First-principles data

[Ru(C$_{4}$H$_{5}$O$_{4}$)(OH)(H$_{2}$O)$_{4}$]⁺(aq) (octahedral, doublet, ligand bound by 1 carboxyl O, protonated at carboxyl O; ligand, in any protonation state: succinate) was studied in B3LYP-D4/C-PCM with no outer waters, where its largest harmonic wavenumber equals 3792 1/cm.